OsY2La2I4 in C2/c, no. 15 | DFT-r2SCAN | formation energy: -1.18 eV per atom